First-principles data

potassium bromate (KBrO₃) in R3m | HSE06 (remark: without LO-TO splitting) | maximum zone-center phonon frequency (no LO-TO splitting) 846 1/cm
La₃AlS₆ in Pnn2 | r²SCAN (remark: without LO-TO splitting) | maximum zone-center phonon frequency (no LO-TO splitting) 472 1/cm
LiYCl₂ in P6₃/mmc | r²SCAN+rVV10 (remark: without LO-TO splitting) | maximum zone-center phonon frequency (no LO-TO splitting) 388 1/cm
β-KBiSe₂ | r²SCAN (remark: without LO-TO splitting) | maximum zone-center phonon frequency (no LO-TO splitting) 158 1/cm
KDyTi2O6 in Pmc21 | r²SCAN (remark: without LO-TO splitting) | maximum zone-center phonon frequency (no LO-TO splitting) 826 1/cm
Tl₂La₂SnTe₅ in Cm | r²SCAN+rVV10 (remark: without LO-TO splitting) | maximum zone-center phonon frequency (no LO-TO splitting) 143 1/cm
Pb2HgO2I2 in C2/m | r²SCAN+rVV10 (remark: without LO-TO splitting) | maximum zone-center phonon frequency (no LO-TO splitting) 504 1/cm
sodium tetraiodoaluminate (NaAlI₄) in Pmn2₁ | r²SCAN+rVV10 (remark: without LO-TO splitting) | maximum zone-center phonon frequency (no LO-TO splitting) 357 1/cm
KTbCr₂O₈ in P2₁2₁2₁ | r²SCAN (remark: without LO-TO splitting) | maximum zone-center phonon frequency (no LO-TO splitting) 1029 1/cm
Tl₄CaBr₆ in C2/m | r²SCAN+rVV10 (remark: without LO-TO splitting) | maximum zone-center phonon frequency (no LO-TO splitting) 192 1/cm
Cs₂ZrS₂Cl₂ in I4/mmm | r²SCAN (remark: without LO-TO splitting) | maximum zone-center phonon frequency (no LO-TO splitting) 255 1/cm
sodium hydroxide (NaOH) in P2₁/c | r²SCAN+rVV10 (remark: without LO-TO splitting) | maximum zone-center phonon frequency (no LO-TO splitting) 3632 1/cm
AgPbMgF5 in Pm | r²SCAN (remark: without LO-TO splitting) | maximum zone-center phonon frequency (no LO-TO splitting) 498 1/cm
NaB2F7 in C2/c | r²SCAN+rVV10 (remark: without LO-TO splitting) | maximum zone-center phonon frequency (no LO-TO splitting) 1224 1/cm
LiRaCl₃ in R3̄c | r²SCAN (remark: without LO-TO splitting) | maximum zone-center phonon frequency (no LO-TO splitting) 316 1/cm
Hf₂Cl₇ in C2 | r²SCAN+rVV10 (remark: without LO-TO splitting) | maximum zone-center phonon frequency (no LO-TO splitting) 370 1/cm
NaTaO2 in R3m | r²SCAN (remark: without LO-TO splitting) | maximum zone-center phonon frequency (no LO-TO splitting) 637 1/cm
Cs₂LiAlF₆ in Fm3̄m | r²SCAN (remark: without LO-TO splitting) | maximum zone-center phonon frequency (no LO-TO splitting) 518 1/cm
Pr₃AgO₆ in P1̄ | r²SCAN (remark: without LO-TO splitting) | maximum zone-center phonon frequency (no LO-TO splitting) 603 1/cm
RbNaPb2Te3 in R3m | r²SCAN (remark: without LO-TO splitting) | maximum zone-center phonon frequency (no LO-TO splitting) 237 1/cm
K₂Na₂Se₃S₃ in P1 | r²SCAN+rVV10 (remark: without LO-TO splitting) | maximum zone-center phonon frequency (no LO-TO splitting) 357 1/cm
Ba₂TiSnO₆ in Fm3̄m | r²SCAN (remark: without LO-TO splitting) | maximum zone-center phonon frequency (no LO-TO splitting) 755 1/cm
TlGeSbTe₃ in P3m1 | r²SCAN+rVV10 (remark: without LO-TO splitting) | maximum zone-center phonon frequency (no LO-TO splitting) 166 1/cm
TlGa(SO₄)₂ in P3̄ | r²SCAN (remark: without LO-TO splitting) | maximum zone-center phonon frequency (no LO-TO splitting) 1263 1/cm
Rb₂GeBr₂Cl₂ in Fmm2 | r²SCAN+rVV10 (remark: without LO-TO splitting) | maximum zone-center phonon frequency (no LO-TO splitting) 171 1/cm
PbTeF₆ in Fdd2 | r²SCAN (remark: without LO-TO splitting) | maximum zone-center phonon frequency (no LO-TO splitting) 637 1/cm
sulvanite-type copper tantalum telluride | r²SCAN+rVV10 (remark: without LO-TO splitting) | maximum zone-center phonon frequency (no LO-TO splitting) 226 1/cm
M'-type erbium tantalate | r²SCAN (remark: without LO-TO splitting) | maximum zone-center phonon frequency (no LO-TO splitting) 816 1/cm
NaHgPO₄ in Cmcm | r²SCAN (remark: without LO-TO splitting) | maximum zone-center phonon frequency (no LO-TO splitting) 1067 1/cm
Ba₂YPaO₆ in Fm3̄m | r²SCAN (remark: without LO-TO splitting) | maximum zone-center phonon frequency (no LO-TO splitting) 783 1/cm
NaICl4 in P4/mbm | r²SCAN (remark: without LO-TO splitting) | maximum zone-center phonon frequency (no LO-TO splitting) 279 1/cm
K₃Y(BO₃)₂ in Pnnm | r²SCAN (remark: without LO-TO splitting) | maximum zone-center phonon frequency (no LO-TO splitting) 1339 1/cm